DFT results

formula & symmetry & method & contrast of the reticle's dense line/space pattern [%] & best focus (BF) difference between two pitches on the photomask [nm] \\
\hline
In$_{5}$NiPu & #123 & Meep, on r2SCAN & 92.4 & 13.9 \\
full-Heusler Co$_{2}$FeGa & - & Meep, on r2SCAN & 97.5 & 6.2 \\
Ba$_{2}$Hg$_{3}$Tl$_{3}$ & #187 & Meep, on r2SCAN & 95.3 & 18.9 \\
FeLaSi & #129 & Meep, on r2SCAN+rVV10 & 94.6 & 8.6 \\
BiHgNa$_{3}$ & #11 & Meep, on r2SCAN+rVV10 & 95.1 & 18.7 \\
WMo & Fd-3m & Meep, on r2SCAN & 90.1 & 12.5 \\
As$_{2}$CuIn$_{3}$Se$_{2}$ & #115 & Meep, on r2SCAN+rVV10 & 93.8 & 9.0 \\
Lu$_{2}$Ru & #140 & Meep, on r2SCAN & 95.3 & 9.0 \\
Ba$_{3}$BiSn$_{4}$ & #140 & Meep, on r2SCAN+rVV10 & 93.7 & 15.0 \\
B$_{2}$GdIr$_{3}$ & #191 & Meep, on r2SCAN & 97.8 & 5.5 \\
Ir$_{7}$Mo & #225 & Meep, on r2SCAN & 92.0 & 14.4 \\
PrZrIr & P4/nmm & Meep, on r2SCAN & 92.3 & 13.1 \\
Sc3ZnN & Pm-3m & Meep, on r2SCAN & 93.4 & 11.6 \\
BiCTi$_{3}$ & #221 & Meep, on r2SCAN & 92.5 & 10.7 \\
LaPdSc & #129 & Meep, on r2SCAN & 92.6 & 14.5 \\
fcc titanium & - & Meep, on r2SCAN & 95.1 & 15.0 \\
Mo$_{2}$Nb$_{2}$Ta & #63 & Meep, on r2SCAN & 90.7 & 13.6 \\
NiO$_{5}$Ti$_{2}$ & #63 & Meep, on r2SCAN with the gap of HSE06 & 99.7 & 15.2 \\
Fe$_{2}$NNb$_{4}$ & #227 & Meep, on r2SCAN & 92.5 & 10.2 \\
MoSi2-type Zr2Pd & I4/mmm & Meep, on r2SCAN & 92.3 & 11.4 \\
Mg$_{6}$ScY & #123 & Meep, on r2SCAN & 94.7 & 20.4 \\
MgZrBi & P4/nmm & Meep, on r2SCAN & 92.2 & 14.2 \\
Nb2Ru5SiB2 & P4/mbm & Meep, on r2SCAN & 93.8 & 7.0 \\
Ge$_{3}$Nb$_{5}$ & #193 & Meep, on r2SCAN+rVV10 & 95.0 & 5.3 \\